Within r2SCAN+rVV10 on rev-vdW-DF2 geometries, an ordered monolayer of C6H6O (R-OH → RO* + ½ H2, R = phenyl) on pristine Ir(111) (packing density 4.49 molecules/nm², 2 per supercell) (remark: this kind of calculation missed its lab check; such changes were mostly too negative) is found to have a change in work function on coating of -1.33 eV.
An ordered monolayer of the carboxylic acid C12H25NO2 (R-COOH → RCOO* + ½ H2, R = 11-aminoundecyl) on pristine Pt(111) (packing density 3.75 molecules/nm², 1 per supercell) was studied in rev-vdW-DF2 (remark: this kind of calculation missed its lab check; such changes were mostly too negative), where its change in work function on coating equals -2.85 eV.
An ordered monolayer of the carboxylic acid C8H8O2 (R-COOH → RCOO* + ½ H2, R = benzyl) on unfunctionalized TiN(100) (packing density 3.74 molecules/nm², 1 per supercell) was studied in r2SCAN+rVV10 on rev-vdW-DF2 geometries (remark: this kind of calculation missed its lab check; such changes were mostly too negative), where its change in work function on coating equals 0.52 eV.
Within rev-vdW-DF2, an ordered monolayer of the alcohol C10H5F17O (R-OH → RO* + ½ H2, R = 1H,1H,2H,2H-perfluorodecyl) on bare Ta(110) (2.61 molecules per nm², 1 per cell) (remark: this kind of calculation missed its lab check; such changes were mostly too negative) is found to have a change in work function on coating of -0.82 eV.
An ordered monolayer of the carboxylic acid C7H5F9O2 (R-COOH → RCOO* + ½ H2, R = 1H,1H,2H,2H-perfluorohexyl) on pristine Co(0001) (packing density 3.81 molecules/nm², 2 per supercell) was studied in r2SCAN+rVV10 on rev-vdW-DF2 geometries (remark: this kind of calculation missed its lab check; such changes were mostly too negative), where its change in work function on coating equals 0.53 eV.
Within r2SCAN+rVV10 on rev-vdW-DF2 geometries, an ordered monolayer of the phosphonic acid C11H26NO3P (R-PO(OH)2 → RPO3H* + ½ H2, R = 11-aminoundecyl) on bare Mo(110) (4.77 molecules per nm², 1 per cell) (remark: this kind of calculation missed its lab check; such changes were mostly too negative) is found to have a change in work function on coating of -3.67 eV.
An ordered monolayer of the amine C8H19N (R-NH2 → RNH2*, R = octyl) on unfunctionalized RuAl(110) (packing density 5.32 molecules/nm², 2 per supercell) was studied in rev-vdW-DF2 (remark: this kind of calculation missed its lab check; r2SCAN+rVV10's magnetism here may be an artefact; such changes were mostly too negative; its size may be too small, as electrons may leak into the layer), where its change in work function on coating equals -3.15 eV.
An ordered monolayer of the carboxylic acid C13H26O2 (R-COOH → RCOO* + ½ H2, R = dodecyl) on pristine Nb(110) (packing density 5.21 molecules/nm², 2 per supercell) was studied in r2SCAN+rVV10 on rev-vdW-DF2 geometries (remark: this kind of calculation missed its lab check; such changes were mostly too negative; a carboxylate has bent over, and binds through its carbon too), where its change in work function on coating equals -1.27 eV.